DFT results

With HSE06 ΔSCF on r²SCAN geometries, we obtain for the Be–Sc complex ($\mathrm{Be_{Al}}$–$\mathrm{Sc_{Al}}$) in wurtzite AlN (charge -1, atom: Be with 4 N at 1.78 to 1.92 Å, part of the defect) (remark: such values missed their lab check, which had only other elements) a Be 1s core-level binding energy shift relative to substitutional Be on the Al site in charge state -1 of 0.01 eV.
Calculations on the reaction O-H* + ZnEt2 → O-ZnEt* + C2H6 (first ligand exchange) on hydroxylated α-Al2O3(0001), with 5.1 terminal OH and 5.1 bridging OH per nm² (1.37 nm² cell) with HSE06-D3(BJ)//r²SCAN+rVV10 (remark: r2SCAN+rVV10 missed its lab check on barriers) yield a ΔE‡ relative to the adsorbed reactants of 0.65 eV, an E(TS) − E(separated reactants) of -0.10 eV, an E(TS) − E(adsorbed products) of 2.10 eV and an overall activation energy (maximum energy increase from any state to any later state, including desorption) of 0.65 eV.
With ωB97M-V//r²SCAN+rVV10, we obtain for the reaction Ni(py)* + 2 F* → Ni vacancy + NiF2(py)(g) (py = pyridine) at a top Ni atom (originally bonded to 5 F) on NiF$_{2}$(110) surface (1.20 nm² cell) (remark: not checked against measurements) an energy to desorb the etch product of 6.05 eV.
With r²SCAN-D4//ωB97X-D3(BJ), we obtain for the gas-phase reaction Hf(CH3O)3Cp + SiH(OSiH3)3 → HfH(CH3O)2Cp + Si(OCH3)(OSiH3)3 (second reactant: a molecular model of a hydride; surface modeled: silica) (remark: not checked against measurements; DFT didn't confirm the whole path) a relative enthalpy ΔH of the singlet TS in step 1 of 2 at 298 K (separated reactants as zero) of -10.2 kJ mol⁻¹.
With r²SCAN+rVV10, we obtain for Y,Mo-codoped polar orthorhombic HfO$_{2}$ (Pca2₁) with 12.5% Y and 6.25% Mo on the cation sites (stress-free, one quasi-random Hf26Y4Mo2O64 cell, uniform polarization reversal with the polar and spacer layers swapping roles) (remark: another path to the same state is lower) a transition-state cell volume normalized per cation site of 35.95 Å^3 and a computed E$_{gap}$ (at the transition state) of 2.4 eV.
Calculations on MoO$_{2}$Br$_{2}$* + Si* → MoO$_{2}$Br* + SiBr* on Mo(321) predosed to 5.4 Si per nm² (1.11 nm² cell) with harmonic transition-state theory on RPBE//rev-vdW-DF2 (remark: it may split as it lands; may be too fast, as any rise to the separated fragments isn't counted) yield a common logarithm of the rate constant of the forward reaction in s⁻¹ per site, at 200 °C and unit coverages of 6.4, a common logarithm of the rate constant of the forward reaction in s⁻¹ per site, at 300 °C and unit coverages of 7.5 and a common logarithm of the rate constant of the forward reaction in s⁻¹ per site, at 400 °C and unit coverages of 8.3.
With PBEsol on r²SCAN geometries, we obtain for C on O's site (1.0 Å outside the electrode's outer plane; nearest its centre are C at 0.0 Å, O at 1.4 Å and N at 1.4 Å) in a stack of metal-insulator-metal stack of monoclinic (010) HfO$_{2}$ with (001) TiN electrodes and an additional oxygen dose of 7.5 × 10¹⁴ atoms/cm² (remark: atoms' shifts narrowly missed their lab check; one small model of the interface; includes a wider rearrangement of the stack; atoms move off their sites) an initial-state O 1s core-electron binding energy shift (ΔCEBE) induced by the defect on one atom lying 2.7 Å from its centre, the higher in value of 2 classes at that radius of 0.05 eV, a defect-induced initial-state N 1s CLS of a single atom at 2.8 Å from the centre of the defect of 0.16 eV, a defect-induced initial-state Ti 2p CLS of a single atom at 2.9 Å from the centre of the defect of 0.04 eV, a defect-induced initial-state Ti 2p CLS of a single atom at 3.0 Å from the centre of the defect of 0.12 eV, a defect-induced initial-state Hf 4f CLS of a single atom at 3.1 Å from the centre of the defect of 0.04 eV and a defect-induced initial-state N 1s CLS of a single atom at 3.1 Å from the centre of the defect of 0.04 eV.
Calculations on the vacancy–H complex ($\mathrm{V_{O}}$–$\mathrm{H_{i}}$) in HfO$_{2}$ [Pca2$_{1}$] (charge -3, at a 3-fold site of O, C1 symmetry, local vibrational mode: the 2nd highest of 3) with RPBE at r²SCAN's lattice (remark: the structure may be metastable in r2SCAN) yield a harmonic frequency ω of 1188 cm⁻¹.
Calculations on Ni on Al's site in rhombohedral LaAlO3 [R-3c] (net spin 1 μB at charge 0 and 2 μB at charge -1) with DD-r²SCAN (remark: such values missed their lab check) yield a vertical luminescence energy for conduction-band electron capture, initial defect charge 0 of 3.16 eV, an E$_{opt}$ (vertical), electron photoionization to the conduction band from charge -1 of 5.67 eV, a vertical luminescence energy for valence-band hole capture, initial defect charge -1 of 0.57 eV and a vertical photoionisation energy for hole release from charge state 0 of 3.09 eV.
With r²SCAN+rVV10, we obtain for the reaction Si-O + NH3 → Si-NH2 + H-O of one molecule with one Si-O bond in amorphous TiSi2O6 (at one 1.6 Å bond picked as typical, with the attacked Si bonded to 4 O, and the leaving O to 1 Si and 2 Ti at angles of 100° and 151° to the bond) (remark: a learned potential made the glass; other bonds change too; includes a lasting rearrangement of the glass) a ΔE$_{ZPE}$ (free gas + empty glass → pre-reactive complex) of 0.16 eV.
With r2SCAN, we obtain for AlNi [Pm$\bar{3}$m] (in tension along [221], other stresses relaxed) a ΔV/V$_{0}$ at 1% tensile strain of 0.5 %, a ΔV/V$_{0}$ at 2.5% tensile strain of 1.3 %, a ΔV/V$_{0}$ at 5% tensile strain of 2.7 % and a ΔV/V$_{0}$ at 7.5% tensile strain of 4.2 %.
Calculations on cleavage of the boron–nitrogen bond of B(OH)$_{2}$-NHBH$_{2}$, a cluster model of BN, by water in aqueous solution (3 further explicit waters, in pure water, an alternative to the lowest path found, associative path) with ωB97M-V/SMD//B3LYP-D4 (remark: this method missed its lab check; a structure keeps a stray imaginary mode) yield a Gibbs free energy barrier at 25 °C (largest rise from the reactants or any preceding minimum) of 106.2 kJ mol⁻¹.
With rev-vdW-DF2, we obtain for dissociation of adsorbed SiH$_{3}$CH$_{3}$ into SiH$_{2}$CH$_{3}$* and H* on Si-terminated NbSi$_{2}$(10$\bar{1}$2) bearing 7.8 CH$_{3}$ per nm² (1.53 nm² cell) (remark: this method missed its lab check on clean surfaces' barriers; the barrier may be far too high, as the path may not begin at the reactant's lowest pose; the surface itself rearranges; the layer rearranges into a higher form than its reference, and a lower one may exist; may include a further rebuilding of the surface; any barrier to entering the layer is left out) a transition-state energy referenced to the vapour-phase reactant of 0.09 eV.
Calculations on Ge(GeH$_{3}$)$_{2}$(OH)-GeH$_{3}$ as a germanium cluster model, Ge-Ge bond oxidized by H$_{2}$O$_{2}$(aq) with F⁻(aq) (3 further explicit waters, etchant at 1 mol/L, its parts already together, multistep oxidation) with ωB97M-V/C-PCM//B3LYP-D4 (remark: this method missed its lab check; in ωB97M-V/SMD it lies below a neighboring minimum, so is no barrier from that side) yield a Gibbs free energy of the first transition state (Ge-O bond formation and 2 H transfers) relative to the separated reactants at 25 °C of 66.8 kJ mol⁻¹.
Calculations on a Ga atom (neighbours O at 1.89, 1.90, 1.92, 1.93 and 1.94 Å; nearest metal Ga at 3.03 Å; 2.58 Å from the defect) at interstitial H (charge +1; as a hydroxyl; nearest metals Ga at 2.3 Å, Ga at 2.6 Å, In at 2.7 Å, Ga at 2.8 Å and In at 3.0 Å) in non-crystalline In–Ga–Zn oxide with [In]:[Ga]:[Zn] = 1:2:1 with HSE06 ΔSCF on r²SCAN geometries (remark: not checked against measurements; a learned potential made the glass; without the cell's charged background, about 0.2 eV higher per unit of positive charge) yield a ΔE$_{B}$(Ga 2p) with respect to the pristine-film Ga average of 0.02 eV.
With RPBE, we obtain for the O–vacancy complex ($\mathrm{O_{i}}$–$\mathrm{V_{Al}}$) in Al$_{3}$Sc [Pm$\bar{3}$m] (in a hole beside the vacant site) (remark: not checked against measurements) a ΔE$_{f}$ relative to the most stable O site (Al-rich limit set by E$_{f}$ = 0 for a native defect) of 1.36 eV, a ΔE$_{f}$ relative to the most stable O site (Sc-rich limit set by E$_{f}$ = 0 for a native defect) of 0.39 eV and an E$_{f}$ − E$_{f}$,min for O sites at mid-range chemical potentials of 0.76 eV.